{"compound": "C13H13N3O2S", "space_group": "P-1", "method": "r2SCAN+rVV10 shifted to the HSE06 gap", "RI at 589 nm (vibration direction 41° from a)": 1.58, "n(589 nm) at 58° from c": 1.93, "principal refractive index at 589 nm (23° from b)": 2.01}
{"compound": "Cu3Ho2RbS5", "space_group": "Cmcm", "method": "DFT (r2SCAN)", "bulk modulus B_0 [GPa]": 60}
{"compound": "Al16Ru7Sc6", "space_group": "Fm-3m", "method": "DFT (r2SCAN)", "D(E_F) [per eV per atom]": 0.58}
{"compound": "C4H5FO2", "space_group": "P21/c", "method": "r2SCAN+rVV10 shifted to the HSE06 gap", "optical absorption edge at 1 μm⁻¹ (direct transitions only) [eV]": 4.67, "calculated E_onset − E_g [eV]": 0.00, "optical absorption edge at 10 μm⁻¹ (direct transitions only) [eV]": 4.75, "linear absorption coefficient (direct transitions, 589 nm) [per μm]": 0.00, "photovoltaic efficiency limit of a 0.5 μm film from direct optical transitions [%]": 0.0}
{"compound": "C6H6CdN4", "space_group": "P-1", "method": "r2SCAN+rVV10", "bulk modulus B_0 [GPa]": 12}
{"compound": "VNb2Sb", "space_group": "Ama2", "method": "DFT (r2SCAN)", "Sb quadrupolar coupling magnitude [MHz]": 39.4, "highest zero-field quadrupole resonance frequency of the Sb nuclei [MHz]": 11.7}
{"compound": "CoPtTaO6", "space_group": "P42nm", "method": "r2SCAN+U", "electron effective mass for density of states calculations [m0]": 0.76, "N_c at 300 K [cm⁻³]": 1.7e+19, "energy distance from the lowest conduction band to the next [eV]": 0.16, "m_h* [m0]": 4.4, "m_h* (DOS) [m0]": 4.7, "valence-band effective DOS at 300 K [cm⁻³]": 2.6e+20}
{"compound": "Fe4SrSi6", "space_group": "I-42m", "method": "DFT (r2SCAN)", "D(E_F) [per eV per atom]": 0.070}